First-principles data

| formula | symmetry | method | remark | avg. Fermi velocity v_F [10⁵ m/s] |
|---|---|---|---|---|
| RuNiCu2 | R3m | DFT-HSE06 | - | 5.463 |
| SnTe₃ | P4/mmm, No. 123 | DFT-r2SCAN | doubtful | 10.26 |
| BaPt₃ | R3̄m, No. 166 | r²SCAN+SOC | doubtful | 4.978 |
| TiPtAuCu | I4̄m2, No. 119 | WC | - | 1.561 |
| Ti2MoNi | P4/mmm | optB88-vdW | doubtful | 2.771 |
| Ca2PtAu | P4/mmm | HSE03 | - | 8.104 |
| In₃Te | P4/mmm, No. 123 | BLYP | - | 9.069 |
| Co₂ZnSi | Fm3̄m, No. 225 | DFT-r2SCAN | - | 2.697 |
| Pd₂AsTe | P6̄m2, No. 187 | r²SCAN+SOC | doubtful | 5.801 |
| HfN | P63/mmc | DFT-HSE06 | doubtful | 6.101 |
| Y₂PtAg | P4/mmm, No. 123 | HSEsol | - | 6.216 |
| IrRh | Pmmn, No. 59 | v2-sregTM | doubtful | 4.577 |
| AuAgCuIn | P3m1, No. 156 | DFT-HSE06 | doubtful | 9.479 |
| L12 Au₃Cu | - | DFT-r2SCAN | - | 9.529 |
| Nb₂C | P3̄m1, No. 164 | DFT (LDA) | doubtful | 2.721 |
| AuAgIn | I4mm, No. 107 | DFT-HSE06 | doubtful | 15.46 |
| InAlNSb | P3m1, No. 156 | vdW-DF-cx | doubtful | 3.915 |
| Y₂NiIn | P4/mmm, No. 123 | MGGAC | doubtful | 4.851 |